GaVCGe in P3m1, No. 156, at 1.5 GPa / DFT-PBEsol (remark: doubtful) / volume 15 Å³/atom